{"compound": "Co₂₈Al", "space_group": "I4̄3m", "system": "double counting: fixed, kelvin: 600", "method": "r²SCAN+DMFT at 600 K with a fixed double counting", "proportion of states on the magnetic ions at the poorer edge of the DMFT band gap, defined as 0 if the gap is absent or set by a broad band [%]": 0.00}
{"compound": "CoBe₃", "space_group": "I4/mmm", "system": "double counting: fixed, kelvin: 600", "method": "r²SCAN+DMFT at 600 K with a fixed double counting", "proportion of states on the magnetic ions at the poorer edge of the DMFT band gap, defined as 0 if the gap is absent or set by a broad band [%]": 0.00}
{"compound": "orthorhombic triiron boride", "system": "double counting: fixed, kelvin: 600", "method": "r²SCAN+DMFT at 600 K with a fixed double counting", "proportion of states on the magnetic ions at the poorer edge of the DMFT band gap, defined as 0 if the gap is absent or set by a broad band [%]": 0.00}
{"compound": "iron monoaluminide (FeAl)", "space_group": "P4/mmm", "system": "double counting: fixed, kelvin: 600", "method": "r²SCAN+DMFT at 600 K with a fixed double counting", "proportion of states on the magnetic ions at the poorer edge of the DMFT band gap, defined as 0 if the gap is absent or set by a broad band [%]": 0.00}
{"compound": "ZrMn₂", "space_group": "P6₃/mmc", "system": "double counting: following, kelvin: 600", "method": "r²SCAN+DMFT at 600 K", "proportion of states on the magnetic ions at the poorer edge of the DMFT band gap, defined as 0 if the gap is absent or set by a broad band [%]": 0.00}
{"compound": "CaCu5-type lanthanum pentanickel", "system": "double counting: fixed, kelvin: 600", "method": "r²SCAN+DMFT at 600 K with a fixed double counting", "proportion of states on the magnetic ions at the poorer edge of the DMFT band gap, defined as 0 if the gap is absent or set by a broad band [%]": 0.00}
{"compound": "MnRh", "space_group": "Pm3̄m", "system": "double counting: fixed, kelvin: 600", "method": "r²SCAN+DMFT at 600 K with a fixed double counting", "proportion of states on the magnetic ions at the poorer edge of the DMFT band gap, defined as 0 if the gap is absent or set by a broad band [%]": 0.00}
{"compound": "Heusler Co₂NbAl", "space_group": "Fm3̄m", "system": "double counting: fixed, kelvin: 600", "method": "r²SCAN+DMFT at 600 K with a fixed double counting", "proportion of states on the magnetic ions at the poorer edge of the DMFT band gap, defined as 0 if the gap is absent or set by a broad band [%]": 0.00}